Simulation summary

| Crystal | Space group | Case | Theory | Remark | Result |
|---|---|---|---|---|---|
| Zn4SSeTe2 | P3m1, no. 156 | (11-20) surface plane, 4.1 Å film | GGA-PBEsol | - | conduction band minimum below the vacuum level 2.99 eV |
| SnGeO4 | I4_1md, no. 109 | (110) surface plane, 4.7 Å film | HSE06@PBE | - | IP 9.53 eV |
| ScAlP2 | P3m1, no. 156 | substitutional Si on the P site (next to 1 Al and 3 Sc), 5.56% Si | optB88-vdW | - | total spin magnetic moment of the cell 0.997 μB; largest atomic spin magnetic moment 0.184 μB |
| InGa3Al2N6 | Cm | P substituting for N (site 1 of 6), 1 in 12 | GGA-PBE | - | unit-cell edge length a 17.38 Å; length of lattice vector b 3.288 Å; c-axis lattice parameter 5.319 Å; average distance from the dopant site to its 4 nearest neighbors 2.284 Å; volumetric strain based on volume per atom 5.303 % |
| CoFe | Pm-3m, no. 221 | (110) surface plane, 8.0 Å film | LDA | - | net spin moment 2.19 μB per atom |
| CoNiTi2O6 | R3 | - | r²SCAN | not the ground state | max. Γ phonon freq. (computed cell) 688.7 cm⁻¹; largest atomic spin magnetic moment 2.515 μB; energy of mixing ΔE_mix (reference states: NiTiO3 and CoTiO3, both in space group R-3) 3.098 meV per atom |
| LiSbSe2 | R-3m | - | TPSS | - | computed maximum bandgap in the neighbourhood of the Fermi energy 0.667 eV; computed gap between the highest occupied and lowest unoccupied levels 0.667 eV |
| Ru2FeSi | Fm-3m, no. 225 | (110) surface plane, 8.3 Å film | r²SCAN | - | vacuum work function 4.66 eV |
| BiSbI6 | R3 | - | HSE06@PBE | - | computed Eg (direct) 2.737 eV |
| antifluorite Li2S | Fm-3m, no. 225 | (111) surface plane, 16.4 Å film | LDA | - | conduction band minimum below the vacuum level 1.41 eV |
| PtPdSi2 | Pmn2_1, no. 31 | (100) surface plane, 3.5 Å film | GGA-PBE | - | vacuum work function 4.85 eV |
| Ga3As2Sb | Imm2 | - | GGA-PBEsol | - | unit-cell edge length a 4.116 Å; length of lattice vector b 12.32 Å; c-axis lattice parameter 5.801 Å; mass density 5.425 g/cm3; average distance from each atom to its closest neighbor 2.480 Å; shortest interatomic distance 2.455 Å |